DFT results

LDA on r2SCAN+rVV10 geometries gives a free-standing (111) film of 6 cation layers cut from polar orthorhombic (Pca21) Hf0.5Zr0.5O2 (polar axis c, Hf and Zr in alternate planes, with 1 × (OH⁻ added on the positive face and H⁺ added on the negative face), doped with 2 La for Hf and 1 O vacancy per 45 Å² cell, dopants in the outermost cation layer at the polarization's positive face) (remark: the same calculation in r2SCAN+rVV10 missed its lab check; the doped film is only metastable with the dopants in the middle) a segregation energy, E(La at site) − E(La at slab centre) of -1.351 eV per La.
r2SCAN+rVV10 predicts that a free-standing (-111) film of 6 cation layers cut from monoclinic (P21/c) ZrO2 (bare, doped with 1 La for Zr and 1 F for O per 44 Å² cell, dopants in the second cation layer) (remark: this method missed its lab check) has a segregation energy, E(La at site) − E(La at slab centre) of -0.093 eV per La.